formula & symmetry & case & functional & remark & result \\
\hline
WAl5 & P6322, no. 182 & iron substitutional on aluminum (Fe_Al) (site 2 of 3), 1 out of 40 & PBEsol & - & density of states within about 0.4 eV of the Fermi level 0.248 states/eV per atom; spin polarisation near the Fermi level -2.48 %; largest spin moment on one atom 2.159 μB \\
SrIn5 & P6/mmm, no. 191 & neutral strontium-on-indium antisite defect (Sr_In) (14-fold site), 36-atom supercell & BEEF-vdW & doubtful & density of states within about 0.4 eV of the Fermi level 0.551 states/eV per atom \\
La3InGe & Fmmm & - & HSE03 & - & density of states within about 0.4 eV of the Fermi level 0.716 states/eV per atom \\
Nb2PdAl3 & P63/mmc & Ti substituting for Nb, 1 in 12 & r²SCAN & - & density of states within about 0.4 eV of the Fermi level 0.463 states/eV per atom \\
RuRh2Co2Al5 & Cm, no. 8 & germanium substitutional on aluminum (Ge_Al) (next to 6 Al, 3 Co, 4 Rh and 1 Ru), 1 out of 15 & HSE06 & - & density of states within about 0.4 eV of the Fermi level 0.128 states/eV per atom \\
Ta2Ni3Al & P63/mmc, no. 194 & - & r²SCAN & - & density of states within about 0.4 eV of the Fermi level 1.122 states/eV per atom \\
YMn2PN & Cmcm & - & r²SCAN & doubtful: it relaxed to a cell whose proportions differ from the given one's by over 8% & density of states within about 0.4 eV of the Fermi level 0.447 states/eV per atom; spin polarisation near the Fermi level 9.68 %; largest spin moment on one atom 2.436 μB \\
hexagonal tungsten carbide & - & selenium substitutional on carbon (Se_C), 1 out of 18 & r2SCAN+D3(BJ)+SOC & - & density of states within about 0.4 eV of the Fermi level 0.117 states/eV per atom \\
BaLaAs & Fmmm, no. 69 & - & r2SCAN+SOC & - & density of states within about 0.4 eV of the Fermi level 0.871 states/eV per atom \\
YPd9In2 & P4/mmm, no. 123 & - & PBEsol & - & density of states within about 0.4 eV of the Fermi level 0.716 states/eV per atom \\
A15 Ta3Au & Pm-3n & Y substituting for Au, 1 in 8 & HSE12 & - & density of states within about 0.4 eV of the Fermi level 0.717 states/eV per atom \\
V3GaC2 & P63/mmc, no. 194 & neutral vanadium-site vacancy (v_V) (6-fold site), 48-atom supercell & BEEF-vdW & - & density of states within about 0.4 eV of the Fermi level 0.553 states/eV per atom \\
MnFeIrAl & R3m & Zn substituting for Ir, 1 in 8 & HISS & - & density of states within about 0.4 eV of the Fermi level 0.280 states/eV per atom; spin polarisation near the Fermi level -3.21 %; net spin moment of the cell 18.4 μB; largest spin moment on one atom 4.206 μB \\
Zr4SnC2Sb & Amm2, no. 38 & - & WC & - & density of states within about 0.4 eV of the Fermi level 0.444 states/eV per atom \\
CuFe2S3 & Pnma, no. 62 & phosphorus substitutional on sulfur (P_S) (next to 2 Cu and 2 Fe), 1 out of 12 & WC & doubtful: the run may have ended in a false, metastable or unconverged electronic or spin state & density of states within about 0.4 eV of the Fermi level 0.702 states/eV per atom \\
La2TiIr4P3 & P-4m2, no. 115 & neutral lanthanum-on-iridium antisite defect (La_Ir) (site 3 of 3), 30-atom supercell & SG4 & - & density of states within about 0.4 eV of the Fermi level 0.651 states/eV per atom \\
FrGaP & Immm, no. 71 & silicon substitutional on phosphorus (Si_P), Si doping level: 10% & r2SCAN+D4+SOC & - & density of states within about 0.4 eV of the Fermi level 0.236 states/eV per atom \\
HfCuSn & P31m, no. 157 & lithium substitutional on copper (Li_Cu), 1 out of 9 & PBEsol & - & density of states within about 0.4 eV of the Fermi level 0.448 states/eV per atom \\
Ca3Ir2B & C2/c, no. 15 & - & PBEsol & - & density of states within about 0.4 eV of the Fermi level 0.451 states/eV per atom \\
TaS2 & - & N substituting for S in a sheet, 12.5% N & r²SCAN & - & density of states within about 0.4 eV of the Fermi level 0.375 states/eV per atom \\
TaWGe & P31m & - & r2SCAN+SOC & - & density of states within about 0.4 eV of the Fermi level 0.368 states/eV per atom \\
Y8GaGe3Te4 & R-3m, no. 166 & arsenic substitutional on germanium (As_Ge), 1 out of 6 & PBEsol & - & density of states within about 0.4 eV of the Fermi level 0.388 states/eV per atom \\
Ge2SnTe4 & P-1, no. 2 & bismuth substitutional on germanium (Bi_Ge), 1 out of 10 & LDA & - & density of states within about 0.4 eV of the Fermi level 0.403 states/eV per atom \\
Ta2W2S3Se5 & P3m1, no. 156 & - & r²SCAN & - & density of states within about 0.4 eV of the Fermi level 0.328 states/eV per atom \\
Cr3N & P312, no. 149 & neutral chromium-site vacancy (V_Cr), 24-atom supercell & MS1 & - & density of states within about 0.4 eV of the Fermi level 0.900 states/eV per atom \\
CoCuIn2 & P4/mmm & Au substituting for Cu, 1 in 8 & r2SCAN+rVV10 & - & density of states within about 0.4 eV of the Fermi level 0.359 states/eV per atom; net spin moment of the cell 0.000 μB; largest spin moment on one atom 1.235 μB \\
Ta3B2 & P4/mbm, no. 127 & calcium substitutional on tantalum (Ca_Ta) (12-fold site), 1 out of 18 & GAM & - & density of states within about 0.4 eV of the Fermi level 0.361 states/eV per atom \\
MnAu5Zn2 & Pbam & - & PBEsol & - & density of states within about 0.4 eV of the Fermi level 0.414 states/eV per atom; spin polarisation near the Fermi level -20.83 %; largest spin moment on one atom 3.806 μB \\
Hf3Cu6Ga5 & C2/m, no. 12 & neutral hafnium-site vacancy (V_Hf) (17-fold site), 28-atom supercell & PBEsol & - & density of states within about 0.4 eV of the Fermi level 0.450 states/eV per atom \\
tistarite (titanium(III) oxide) & - & cadmium substitutional on titanium (Cd_Ti), 1 out of 16 & HSE06 & - & density of states within about 0.4 eV of the Fermi level 0.019 states/eV per atom \\
HfGe2 (hafnium digermanide) & C2/c, no. 15 & tantalum substitutional on hafnium (Ta_Hf), 1 out of 10 & r2SCAN+SOC & - & density of states within about 0.4 eV of the Fermi level 0.316 states/eV per atom \\
In3Ga3N4As2 & Cm, no. 8 & neutral indium-on-gallium antisite defect (In_Ga) (next to 4 N), 36-atom supercell & rev-vdW-DF2 & - & density of states within about 0.4 eV of the Fermi level 0.082 states/eV per atom \\